Calculated properties

MgSi3 (space group P-3) by r2SCAN => formation energy per atom 0.13 eV per atom
LiMn2Co2Sb2 (space group P-4m2) by r2SCAN => formation energy per atom -0.18 eV per atom
CuMg<sub>3</sub>SbF<sub>5</sub> (space group Pmn2<sub>1</sub>, no. 31) by r²SCAN+rVV10 => formation energy per atom -2.89 eV per atom
Cu<sub>2</sub>CoSbO<sub>5</sub> (space group C2/m, no. 12) by r²SCAN+U+rVV10 => formation energy per atom -1.12 eV per atom
BaCaB<sub>4</sub>C<sub>4</sub> (space group P4/nbm, no. 125) by r2SCAN => formation energy per atom -0.37 eV per atom
rutile HfO2 (space group P42/mnm) by r²SCAN+rVV10 => formation energy per atom -3.81 eV per atom [experimental value: HfO2 (phase not stated): formation enthalpy -3.8469 eV/atom (298 K)]
Gd2Ni2O5 (space group P4/mmm) by r²SCAN+U => formation energy per atom -2.39 eV per atom
BaSrTiF<sub>6</sub> (space group Imm2, no. 44) by r²SCAN+U => formation energy per atom -3.87 eV per atom
NiGe<sub>4</sub> (space group I4/mmm, no. 139) by r2SCAN => formation energy per atom 0.14 eV per atom
Bi<sub>2</sub>InO<sub>2</sub>S<sub>2</sub>Cl (space group I4mm, no. 107) by r²SCAN+rVV10 => formation energy per atom -1.12 eV per atom
W<sub>4</sub>Sb<sub>2</sub>Se<sub>8</sub>S<sub>3</sub> (space group R3, no. 146) by optB86b-vdW => formation energy per atom -0.42 eV per atom
NbMnBe<sub>2</sub> (space group R-3m, no. 166) by r2SCAN => formation energy per atom -0.10 eV per atom
Ru2CuSn (space group P3) by r2SCAN => formation energy per atom 0.02 eV per atom
ZrTiVMn<sub>3</sub> (space group P6<sub>3</sub>mc, no. 186) by LDA => formation energy per atom -0.19 eV per atom
Ag<sub>2</sub>HfO<sub>3</sub> (space group R3, no. 146) by r2SCAN => formation energy per atom -1.93 eV per atom
Hg<sub>3</sub>Cd<sub>4</sub>Te<sub>6</sub>I<sub>2</sub> (space group Cm, no. 8) by r²SCAN+rVV10 => formation energy per atom -0.38 eV per atom